DFT results

H-passivated 2×1 Si(100) surface with each dimer atom capped by a single H, one impact of a neutral 15 eV Ar atom, normally incident, offset 0.1 Å from the centre of the widest interatomic gap at the top, straight-line path 1.91 Å from one Si 1.2 Å below the top and 0.15 Å from a second Si 2.5 Å below the top, T$_{s}$ = 0 K, depth positive into the host from its highest atom, negative above by r2SCAN molecular dynamics (remark: one trajectory, not a mean) -> ΔPE at 1.3 fs -0.02 eV, ΔPE at 8.9 fs 0.03 eV, ΔPE at 16.6 fs 0.17 eV, ΔPE at 24.3 fs 0.74 eV, ΔPE at 32.3 fs 2.65 eV, ΔPE at 41.5 fs 6.95 eV